First-principles data

According to r2SCAN+rVV10//rev-vdW-DF2, Al–I bond cleavage (Al(CH$_3$CH(CH$_2$)CH$_3$)2I* → Al(CH$_3$CH(CH$_2$)CH$_3$)2* + I*) on the Al/Sc termination of Al$_3$Sc(111) (remark: this method puts whole depositions too far uphill; an adsorbate has partly split) has a ΔE$_{rxn}$ (species adsorbed separately) of -0.21 eV.

According to r2SCAN+rVV10, the reaction Hf(NMe2)4 → Hf(NMe2)3* + NMe2* (Hf(NMe2)4 = tetrakis(dimethylamido)hafnium) at a full inhibitor layer of iodoethane (bound by EtI → C2H4* + I* + ½ H2; 2.7 per nm²), less one molecule per cell, on clean W(110) (lateral cell area: 1.48 nm²) (remark: not checked against measurements; the inhibitors move aside, over an unknown barrier; the reference layer relaxed to a lower form) has an energy of the adsorbed products relative to the separated reactants of -0.59 eV.